Simulation summary

AuAgIn (P4/nmm), (100) surface, 8.9 Å film by MACE-MPA-0 (machine-learned potential) → surface energy 0.68 J/m²
Mg<sub>3</sub>Au<sub>2</sub>Ag<sub>2</sub> (R-3m, No. 166), (10-11) facet, 11.7 Å thick layer by r²SCAN → surface energy 1.12 J/m²
Zr (Fm-3m), (110) surface, 4.7 Å film by LDA (remark: doubtful: it includes the strain energy of another functional's geometry) → surface energy 1.89 J/m² [experimental value: Zr (α (hcp), P63/mmc): mean surface energy 1.9 J/m²]
Ba2RhNi2 (R-3m), (11-20) surface, 4.2 Å film by r²SCAN → surface energy 0.82 J/m²
In<sub>2</sub>AlAs<sub>3</sub> (C222<sub>1</sub>, No. 20), (110) facet, 11.3 Å thick layer by rMS-RPBEl (remark: doubtful: it includes the strain energy of another functional's geometry) → surface energy 0.70 J/m²
FeCo<sub>5</sub>Ga<sub>6</sub> (Immm, No. 71), (001) facet, 6.0 Å thick layer by r²SCAN → surface energy 1.50 J/m²
Mg<sub>2</sub>HgZnS<sub>4</sub> (P3m1, No. 156), (11-20) facet, 6.0 Å thick layer by GGA-PBEsol → surface energy 0.48 J/m²
In<sub>2</sub>Te (Cmcm, No. 63), (010) facet, 19.4 Å thick layer by HSE06 (remark: doubtful: it includes the strain energy of another functional's geometry) → surface energy 0.28 J/m²